Calculated properties

harmonic transition-state theory on optB88-vdW//rev-vdW-DF2 gives the reaction H2* → 2 H* on Ru(0001) precovered with 9.8 CO per nm² (1.02 nm² cell) (remark: the same calculation in rev-vdW-DF2 missed its lab check on clean surfaces' barriers) a log10 of the forward rate constant in s⁻¹ (200 °C) of 12.6, a log10 of the forward rate constant in s⁻¹ (300 °C) of 12.7, a log10 of the forward rate constant in s⁻¹ (400 °C) of 12.8, a log10 of the backward rate constant in s⁻¹ (300 °C, per site at unit coverages) of 7.4 and a log10 of the reaction probability per collision from the gas (300 °C, if the layer doesn't block it) of -0.2.
harmonic transition-state theory on rev-vdW-DF2 predicts that Mo(C6H6)(CO)3* → Mo(CO)3* + C6H6* on Mo(110) precovered with 11.4 O atoms/nm² (A = 1.75 nm²) (remark: this method missed its lab check on clean surfaces' barriers; the layer rearranges into a higher form than its reference, and a lower one may exist; the layer has a lower arrangement that the search missed; the surface itself rearranges; only an estimate, as no saddle converged) has a log10 of the forward rate constant in s⁻¹ (200 °C) of -13.5, a log10 of the forward rate constant in s⁻¹ (300 °C) of -8.8, a log10 of the forward rate constant in s⁻¹ (400 °C) of -5.5 and a log10 of the backward rate constant in s⁻¹ (300 °C, per site at unit coverages) of -8.3.